Computed values

niobium diselenide (0001) on a beryllium (10-11) substrate, fit 3 was studied in r2SCAN+rVV10, where its ideal work of separation (W_sep) equals 0.752 J/m^2, its d_min (film–substrate) equals 2.22 Å and its contact potential difference equals 0.626 eV.